DFT results

SevenNet-l3i5+D3(BJ) (machine-learned potential) gives Cl substituting for I (2-fold site) in a sheet of TeI (1 in 16) a substitution energy of -0.3 eV. rVV10 gives an arsenic-for-selenium substitution (site 5 of 7) in monoclinic W2Mo2SSe7 (No. 6) (1 in 14) (remark: doubtful: it includes the strain energy of another functional's geometry) a substitution energy of 1.4 eV. PBEsol gives a cadmium-for-aluminum substitution (site 2 of 5) in trigonal ordered W0.5Mo0.5Al5 (No. 149) (1 in 30) (remark: doubtful: it includes the strain energy of another functional's geometry) a substitution energy of 1.3 eV. PBEsol gives an arsenic-for-selenium substitution in tetragonal LaCuOSe (No. 129) (1 in 8) (remark: doubtful: it includes the strain energy of another functional's geometry) a substitution energy of 1.1 eV. PBEsol predicts that a carbon-for-nitrogen substitution in zinc-blende BN (1 in 27) has a substitution energy of 4.7 eV. PBEsol predicts that a tungsten-for-rhenium substitution in cubic ReO3 (No. 221) (1 in 8) (remark: doubtful) has a substitution energy of -2.4 eV. PBE gives a tin-for-bismuth substitution in half-Heusler MgCuBi (No. 216) (1 in 8) (remark: doubtful) a substitution energy of -0.1 eV. LDA predicts that a copper-for-cadmium substitution in tetragonal CdCr2S4 (No. 141) (1 in 4) has a substitution energy of 0.4 eV. PBE gives a cadmium-for-indium substitution in rhombohedral InAlO3 (No. 155) (1 in 8) a substitution energy of 2.7 eV. PBE+D3(BJ) gives a titanium-for-vanadium substitution in hexagonal SbVS4 (No. 187) (1 in 4) a substitution energy of -1.2 eV. PBE gives an aluminum-for-nickel substitution (10-fold site) in orthorhombic PtNi3Ge2Si2 (No. 38) (1 in 12) a substitution energy of 1.7 eV. PET-OMat-S (machine-learned potential) gives a boron-for-silicon substitution in orthorhombic Si2N2O (No. 36) (1 in 12) a substitution energy of 2.1 eV. SevenNet-l3i5 (machine-learned potential) predicts that a nitrogen-for-oxygen substitution (site 4 of 6) in rhombohedral Mg3GaAlO6 (No. 160) (1 in 24) has a substitution energy of 4.2 eV. PBE gives a zinc-for-gallium substitution (next to 2 As and 2 P) in monoclinic Ga2Al2As3P (No. 6) (1 in 8) (remark: doubtful: it includes the strain energy of another functional's geometry) a substitution energy of 0.8 eV. r2SCAN+D3(BJ) gives Te substituting for Se (site 1 of 3) in Hf2SSe3 (Pm) (1 in 12) a substitution energy of 1.0 eV. rev-vdW-DF2 gives a bromine-for-sulfur substitution in hexagonal NbWS2Se2 (No. 187) (1 in 8) a substitution energy of 1.3 eV. PBE gives a manganese-for-rhodium substitution in tetragonal RhCoAl2 (No. 123) (1 in 8) a substitution energy of 1.5 eV. PET-MAD-S 1.6 (machine-learned potential) predicts that a palladium-for-silver substitution in rhombohedral Ca4Ag2PbBi (No. 166) (1 in 8) has a substitution energy of -0.4 eV. PBE predicts that In substituting for Si (site 2 of 2) in Ge5Si (R3) (1 in 4) has a substitution energy of 0.5 eV. r²SCAN predicts that a cadmium-for-aluminum substitution in trigonal ordered In0.5Al0.5N (No. 156) (1 in 9) has a substitution energy of 4.8 eV. LDA gives a zinc-for-lithium substitution in hexagonal LiHg3 (No. 194) (1 in 6) a substitution energy of 1.5 eV. r²SCAN gives a nitrogen-for-carbon substitution (next to 4 Hf and 2 Ti) in cubic ordered Hf0.75Ti0.25C (No. 221) (1 in 16) a substitution energy of -2.3 eV. MACE-MPA-0 (machine-learned potential) predicts that C substituting for N (site 2 of 4) in TaNbN2 (Pmm2) (1 in 12) has a substitution energy of 2.0 eV. LDA gives a germanium-for-gallium substitution (site 1 of 3) in monoclinic ordered Ga0.5Al0.5N (No. 8) (1 in 9) (remark: doubtful: it includes the strain energy of another functional's geometry) a substitution energy of 2.8 eV.